| Compound | Space group | System | measured | Method | Remark | Result |
|---|---|---|---|---|---|---|
| WPtNi | I4mm | - | - | r2SCAN | - | formation energy -0.12 eV/atom |
| perovskite SrIrO₃ | Pnma, no. 62 | - | - | r2SCAN | - | volume 12.3 Å³/atom |
| Co₂PtNi₂ | I4/mmm, no. 139 | (110) surface, film thickness 7.3 Å | - | r2SCAN+rVV10 | - | density of states within about 0.2 eV of the Fermi level 1.072 states/eV per atom; spin polarisation near the Fermi level -68.84 %; largest spin moment on one atom 2.103 μB |
| MoAs2 | Cmc21 | (100) surface, 9.7 Å film | - | r2SCAN | - | work function 4.16 eV |
| Pd5Sn2 | Ibam | - | - | HSE06 | - | density of states within about 0.4 eV of the Fermi level 0.295 states/eV per atom |
| TiV₃ | Cmcm, no. 63 | (001) surface, film thickness 8.4 Å | - | HSEsol | - | computed band gap 0.00 eV |
| Y5Pd4In | P4/mmm | - | - | r2SCAN+SOC | doubtful: it includes the strain energy of another functional's geometry | formation energy -0.86 eV/atom |
| CaSc₂In₉ | P4/mmm, no. 123 | neutral calcium-on-scandium antisite defect, 24-atom simulation cell, with respect to the elemental phases | - | PET-OMAD-S (machine-learned potential) | - | formation energy 0.04 eV |
| orthorhombic barium titanium oxide | - | barium-site cesium, 1 of 8 replaced | BaTiO3 (P4mm): band gap = 3.3 eV (n-type) | PBEsol | - | computed widest gap near the Fermi level 2.311 eV; computed gap between filled and empty levels 0.000 eV |
| CsBi₂Br₇ | P-1, no. 2 | neutral bromine self-interstitial, supercell of 40 atoms | - | PBE0-1/3 | - | computed widest gap near the Fermi level 3.256 eV; computed gap between filled and empty levels 3.256 eV; net spin moment of the cell 1 μB; largest spin moment on one atom 0.511 μB |
| Nb₂AsP | C2, no. 5 | niobium-site tungsten (site 3 of 5), 1 of 16 replaced | - | PET-OMAD-S (machine-learned potential) | - | substitution energy 1.25 eV |
| Zn₇Al | Fm-3m, no. 225 | - | - | EV93 | - | density of states within about 0.4 eV of the Fermi level 0.304 states/eV per atom |
| Ca₃RhGa₃Ge₂ | P-62m, no. 189 | (10-10) surface, film thickness 11.9 Å | - | r2SCAN | - | work function 2.92 eV |
| Re2STe3 | P-1 | sheet, 1 layer | - | r2SCAN+D3(BJ) | doubtful: the result may have an error that comes from the set-up or the analysis | electron effective mass 2.30 m_e |
| NaRuPb2O6 | P21/c | - | - | HSE06 | - | computed band gap 0.00 eV |
| MnCo4 | I4/m | (110) surface, 7.7 Å film | - | PBEsol | - | magnetic moment 1.78 μB/atom |